r2SCAN predicts that Zn substituting for Ni at the Σ9 (221)[1-10] symmetric tilt grain boundary in CsCl-type NiAl (substituted for Ni where the boundary is most open, one solute atom per 0.74 nm² of grain boundary) (remark: not checked against measurements) has a solute segregation energy, referenced to a substitutional site in bulk NiAl (negative values favour segregation) of -0.41 eV.
r2SCAN+rVV10 predicts that P on Al sites at the coincidence-matched interface of bilayer graphene with NiAl(110) (solute on the Al site of highest compression, interfacial coverage 1 atom / 1.04 nm², surface cells matched 9:20, rotation 30°, graphene strained 0.8% and -1.2%) (remark: not checked against measurements; an idealized interface, with no sites tried inside the graphene) has a solute segregation energy, referenced to a substitutional site in bulk NiAl (negative values favour segregation) of -0.44 eV.